When a Ga atom (bonded to 5 O; 3.24 Å from the defect) at an O vacancy (charge 0; the missing O was bonded to 2 Ga and 1 Zn; nearest metals Ga at 2.3 Å, Zn at 2.7 Å, Ga at 3.1 Å, Ga at 3.2 Å and Zn at 3.5 Å) in amorphous InGaZnO₄ is calculated with r²SCAN (remark: not checked against measurements; a learned potential made the glass; includes a lasting rearrangement of the glass; with the core hole its sign may differ), the initial-state Ga 1s binding energy relative to the average for gallium in the defect-free film is 0.21 eV and the ΔE_B(Ga 1s, initial state) with respect to the same site in the defect-free cell is 0.07 eV.